Calculated properties

r2SCAN+D3(BJ) gives Bi substituting for V (site 1 of 3) in V5S8 [C2/m] (1 in 10) a calculated highest occupied to lowest unoccupied eigenvalue gap of 0.017 eV.
DFT-LDA predicts that In3AlP3Sb [Pm] has a calculated highest occupied to lowest unoccupied eigenvalue gap of 0.195 eV.
ωB97X predicts that rhodium incorporated on the copper sublattice in delafossite copper gallium oxide [R-3m] (7.69% Rh) has a calculated highest occupied to lowest unoccupied eigenvalue gap of 6.357 eV.
DD-r2SCANH gives sodium incorporated on the magnesium sublattice (site 2 of 2) in MgBiO3 [R3] (1 in 8) a calculated highest occupied to lowest unoccupied eigenvalue gap of 1.653 eV, a total magnetization of the cell of 1 μB and a largest on-site spin moment of 0.186 μB.
r²SCAN gives Sb substituting for Ge in Ge2As2Te5 [P-3m1] (25% Sb) a calculated highest occupied to lowest unoccupied eigenvalue gap of 0.000 eV.
HSE gives carbon incorporated on the nitrogen sublattice (site 2 of 4) in TaNb4V2N7 [P-6m2] (3.57% C) a calculated highest occupied to lowest unoccupied eigenvalue gap of 0.000 eV.
HISS gives tin incorporated on the gallium sublattice (next to 1 In and 3 Se) in InGaSe2 [P-6m2] (1 in 12) a calculated highest occupied to lowest unoccupied eigenvalue gap of 0.124 eV and a largest on-site spin moment of 0.165 μB.
HSE gives a neutral selenium vacancy defect in CdZn2SeTe2 [C222] (24-atom cell) a calculated highest occupied to lowest unoccupied eigenvalue gap of 0.000 eV.
OFR2 predicts that oxygen incorporated on the nitrogen sublattice (site 2 of 4) in Ga7N4P3 [Cm] (1 in 12) has a calculated highest occupied to lowest unoccupied eigenvalue gap of 0.000 eV.
rVV10 gives fluorine incorporated on the oxygen sublattice in molybdenum oxytetrachloride (MoOCl4) [I4] (1 in 4) (remark: doubtful: the cell's symmetry or starting geometry may have kept it from a lower structure) a calculated highest occupied to lowest unoccupied eigenvalue gap of 0.000 eV.
rev-vdW-DF2 predicts that In4NPAs2 [Pmm2] has a calculated highest occupied to lowest unoccupied eigenvalue gap of 0.000 eV.
OFR2 gives a neutral Se vacancy in NiSe2V2O10 [P-1] (30-atom cell) a calculated highest occupied to lowest unoccupied eigenvalue gap of 0.064 eV.